Computed values

r²SCAN+U gives TlCoScF6 (C2/m) a net magnetization of 0.00 μ_B/atom.
r²SCAN gives Y4Ni2AlGe4 (C2/m) a stiffness matrix element C46 of 6.9 GPa.
r²SCAN predicts that Zr3Ti3Au2 (Pmm2) has a Bader volume averaged over Zr sites of 17.0 Å^3, a Bader volume averaged over Ti sites of 13.9 Å^3 and a Bader volume averaged over Au sites of 28.9 Å^3.
r²SCAN+rVV10 gives Tl6SeBr2Cl2 (C2/m) a number of 6s electrons per thallium atom in filled states of 1.8, a normalized first moment of the occupied Tl 6s projected density of states about the VBM of -4.51 eV, a number of 6p electrons per thallium atom in filled states of 1.0, a number of 4p electrons per selenium atom in filled states of 4.5, a normalized first moment of the occupied Se 4p projected density of states about the VBM of -1.58 eV and a number of 4p electrons per bromine atom in filled states of 5.3.
r²SCAN+rVV10 gives La4PTe3 (I4/mmm) a cell volume per atom of 32.3 Å^3/atom.
r²SCAN+rVV10 shifted to the HSE06 gap gives KNa(SH)2 (C2/m) a static refractive index n(0) of 1.77, a high-frequency dielectric constant of 3.14, a real refractive index (589 nm) of 1.81, a Δn(λ → ∞) of 0.055, a birefringence at a wavelength of 589 nm of 0.054 and an Abbe value of 27.
HSE predicts that cubic perovskite KZnF3 has a calculated minimum direct energy gap of 8.07 eV and a calculated SOC-corrected band gap of 6.35 eV.
r²SCAN+rVV10 shifted to the HSE06 gap gives K4La3PrSe8 (R-3m) a n⊥c (λ = 589 nm) of 2.47 and a refractive index for 589 nm light polarised parallel to the c-axis of 2.29.